Simulation summary

- Mg3Rh2Cu2CdSb4(100) (space group P-4m2, tetragonal): r2SCAN+rVV10 surface formation energy 1.13 J/m^2
- LiNbO3-type ZnSnO3: DFT-HSE06 volume 11.2 Å3/atom
- Ti16Ru15Ag(311) (space group Fm-3m, cubic): DFT-r2SCAN surface formation energy 2.85 J/m^2
- CaCdSe2 (space group P3m1, trigonal): r2SCAN+rVV10 B0 47 GPa